DFT results

We ran PBEsol ΔSCF on r2SCAN+rVV10 geometries on an In atom (in CH4InO; bonded to O and C, and to 2 O of the surface) of the adsorbed product of the step O-InMe2* + H2O → O-InMe(OH)* + CH4 (earlier: InMe3 binds at O-H and loses Me as CH4) on hydroxylated bixbyite In2O3(111), with 3.4 bridging OH per nm² (coverage 0.56 per nm²) (remark: not checked against measurements; the product may have lower forms) and found that its ΔBE(In 3d5/2) vs. In bonded to 3 C in InMe3(g) is -1.29 eV.
When TS3 of the acid hydrolysis of the Si-O bond in SiF₃-OSiH₃ (a SiO₂ cluster model) with H₃O⁺ in water (2 further explicit waters, etchant at 1 mol/L, associative path; at this point: Si-O breaks) is calculated with B3LYP-D4/C-PCM, the length of the Si–O bond to the leaving group is 2.222 Å and the imag. freq. (abs. value) is 128 cm-1.
We ran ωB97M-V/SMD//B3LYP-D4 on the aqueous cleavage of the Si-N bond of SiF3-NHSi(CH3)3 (a cluster model of SiCN) by HF2⁻ (3 further explicit waters, etchant at 1 mol/L, associative path) (remark: this method missed its lab check) and found that its G_rel of the reactant complex (RC) at 25 °C, with the infinitely separated reactants set to zero is 31.7 kJ mol⁻¹, its Gibbs free energy of the first intermediate (adduct) relative to the separated reactants at 25 °C is -12.9 kJ mol⁻¹, its Gibbs free energy of TS2 (2 H transfers) relative to the separated reactants at 25 °C is 7.2 kJ mol⁻¹, its Gibbs free energy change from the separated reactants to the second intermediate, an adduct, at 25 °C is -16.1 kJ mol⁻¹, its ΔG‡ for Si-O bond formation via TS3 measured from the separated reactants at 25 °C is -14.2 kJ mol⁻¹ and its Int3 adduct free energy vs. free reactants (25 °C) is -47.5 kJ mol⁻¹.
When conversion of the ring species cyclo[CH(SiH)CHCHCHCH]* to cyclo[CH(Si)CHCHCHCH]* with release of H* onto Si/Ti-terminated Ti₅Si₃(0001) is calculated with harmonic transition-state theory on rev-vdW-DF2 (remark: this method missed its lab check on barriers; the program warned about an electronic state; the barrier may be too low, as DFT didn't follow the whole path; the barrier may be far too high, as the path may not begin at the reactant's lowest pose), the log₁₀ of the forward rate constant kf (s⁻¹) at 200 °C is 7.5, the log₁₀ of the forward rate constant kf (s⁻¹) at 300 °C is 8.6, the log₁₀ of the forward rate constant kf (s⁻¹) at 400 °C is 9.3 and the log10 kb (s⁻¹ per site, unit coverages) at 300 °C is 0.7.
We ran r2SCAN+rVV10 on one Ar atom in amorphous-phase Y₂Si₂O₇ (at one cell's bottleneck, in a ring of 4 Y, 2 Si and 6 O atoms, centred 1.83 Å from the nearest atom of the undisturbed glass, closest contact Ar to O 2.56 Å, at the transition state) (remark: a learned potential made the glass; bonds of the glass change; one of the path's saddles is unconfirmed, so the barrier may be too low) and found that its highest harmonic normal-mode frequency of the gas species with the glass network fixed is 290 cm-1 and its 2nd highest harmonic vibrational wavenumber of the guest in the rigid glass is 210 cm-1.
When the transition state for diffusion of N into the Al/Rh-terminated RhAl(110) surface (1.3 N atoms/nm², between its most stable site up to 2.15 Å deep and that 2.15 to 4.3 Å deep) is calculated with rev-vdW-DF2, the largest atomic displacement in the host lattice is 0.48 Å and the strain energy in the host matrix is 1.52 eV.
When the SiF₃-SiH₂F + HO₂⁻ reaction in water (Si–Si bond oxidation, silicon cluster model) (3 further explicit waters, etchant at 1 mol/L, multistep oxidation) is calculated with B3LYP-D4/C-PCM (remark: this method missed its lab check), the Gibbs free energy rise ΔG (25 °C, between the two barrier-defining points of ωB97M-V) is 53.0 kJ mol⁻¹.
We ran GGA-PBEsol on the band of the wag of NH2 bonded to Hf and Si (the lower in wavenumber of 2 such; one mode per cell) at the reacting site after the step N-HfCl2(NH2)* + NH3 → N-HfCl(NH2)2* + HCl (earlier: HfCl4 binds at N-H and loses Cl as HCl, then NH3 replaces the grafted group's Cl with NH2, releasing HCl) on β-Si₃N₄(0001) with 6.0 NH₂/nm² and 6.0 NH/nm² (1.5 nm² cell) (remark: not checked against measurements; the product may have lower forms; rough, from few k-points) and found that its infrared intensity per cell, sum of the two in-plane polarizations is 160 km/mol.
When a recoiling S atom in WS2 (2H polytype, bonded to 3 W, 150-atom cell at 0 K, at r2SCAN+rVV10's lattice, kicked along [-1 0.24 0.76 0.03], 38° from pointing at a bonded neighbour, on a line that passes 0.9 Å from the S atom 3.0 Å ahead, one trajectory after a recoil of 20.6 eV) is calculated with r2SCAN molecular dynamics, the recoil atom displacement after 4.07 fs is 0.45 Å, the recoil atom displacement after 5.13 fs is 0.56 Å, the recoil atom displacement after 8.5 fs is 0.89 Å, the recoil atom displacement after 12.44 fs is 1.21 Å, the recoil atom displacement after 18.28 fs is 1.59 Å and the recoil atom displacement after 27.07 fs is 2.10 Å.
We ran r2SCAN+rVV10 on an N atom (bonded to N, and to Ta of the surface) of intact adsorbed N2 on distorted cubic TaN(100) without adsorbates (coverage 0.65 per nm²) (remark: the thin slab distorts; the surface is metastable, as it has a lower form) and found that its nitrogen–nitrogen bond length is 1.20 Å, its nitrogen–tantalum bond distance to the surface is 2.17 Å and its vertical position with respect to the top non-H surface atom prior to adsorption is 1.6 Å.
When an In atom (bonded to 5 O at 2.04 to 2.43 Å; 3.5 Å from the defect's centre; 0.5 Å into the amorphous InGaZnO4 from the interface) at an O vacancy with added S (charge +6; 0.9 Å into the amorphous InGaZnO4 from the interface) in a stack of Al₂O₃ on InGaZnO₄ (both amorphous) is calculated with r2SCAN ΔSCF on HSE06 geometries (remark: atoms' shifts narrowly missed their lab check; one small model of the interface; includes a wider rearrangement of the stack; an unsure alignment; atoms move off their sites), the XPS binding-energy shift of In 3d from the same atom's defect-free value is 0.60 eV.
When the surface reaction HCOOH* → COOH* + H* on the (211) face of rhodium at an initial methylcyclopentadienyl (MeCp) coverage of 1.7 nm⁻² (1.78 nm² cell) is calculated with rev-vdW-DF2 (remark: this method missed its lab check on clean surfaces' barriers; the layer has a lower arrangement that the search missed; any barrier to entering the layer is left out; no saddle, as the path falls straight to the products), the highest energy on the proposed pathway, relative to the vapour-phase reactant is -0.95 eV.
We ran LAK on r2SCAN geometries on the O atom (of those within 4 Å) whose 1s level changes most at an O vacancy (charge 0) in a-InGaO (In:Ga = 3:1) (remark: such values missed their lab check; a learned potential made the glass; some sites may ionize in a larger cell; some sites aren't minima in HSE06; some sites include a lasting rearrangement of the glass) and found that its 28-site mean of the magnitude of C_Q = eQV_zz/h for O-17 is 3.61 MHz, its lowest absolute value of C_Q(¹⁷O) across 28 sites is 1.16 MHz, its ¹⁷O C_Q magnitude (max of 28 sites) is 6.42 MHz, its 1σ scatter of absolute ¹⁷O C_Q values over 28 sites is 1.56 MHz, its site-averaged magnitude of C_Q for ¹⁷O coordinated to 2 In and 1 Ga (10 sites) is 4.73 MHz and its site-averaged magnitude of C_Q for ¹⁷O coordinated to 2 In and 2 Ga (3 sites) is 2.28 MHz.
We ran rev-vdW-DF2 on CCCHCC on Al/Co-terminated CoAl(110) with 5.5 preadsorbed AlCl per nm² (0.91 nm² cell) (remark: this method missed its lab check on clean surfaces) and found that its formation energy relative to CH₄(g) and H₂(g) is 7.87 eV and its change in adsorbate binding energy from the clean surface (positive = weakened, negative = strengthened) is 0.94 eV.
We ran PBEsol on HSE06 geometries on the Mn_Ga-Si_Ga associate in wurtzite gallium nitride [P6₃mc, no. 186] (charge 0, spin 5/2, about Cs symmetry, nucleus: Ga with 4 N at 1.90 to 2.03 Å, 3.17 Å from the atom with the most spin, mean of 2 alike) and found that its nuclear quadrupole coupling constant (NQCC) of gallium-69 is 16.1 MHz and its Voronoi spin population of the atom is 0.011 electrons.
When the band of the bend of OH bonded to Hf and Si (mixed with the Si-O stretch of O bonded to Hf and Si; 2 modes per cell) at the reacting site after the step O-HfBr3* + NH3 → O-HfBr2(NH2)* + HBr (earlier: HfBr4 binds at O-H and loses Br as HBr) on α-cristobalite SiO2(101) with 4.9 single silanols per nm² (1.6 nm² cell) is calculated with r2SCAN+rVV10 (remark: such values missed their lab check in r2SCAN+rVV10; the product may have lower forms), the intensity-weighted average harmonic wavenumber is 1041 cm-1 and the harmonic wavenumber ν̃ of the deuterated analogue (D instead of H) is 966 cm-1.